a Si₂Ge≡Ge• centre near the SiO2/relaxed Si0.75Ge0.25(001) interface (0.9 Å into the Si0.75Ge0.25 from interface 1, total charge 0, reaction: Ge• + H2 → Ge-H + H) was studied in r2SCAN (remark: one path at one site in one model; the released atom ends up bonded, not free; an end point may not be fully relaxed; the same calculation in HSE06 missed its lab check), where its forward energy barrier equals 1.27 eV, its barrier height for the reverse reaction equals 0.52 eV and its energy change of the reaction (products minus reactants) equals 0.75 eV.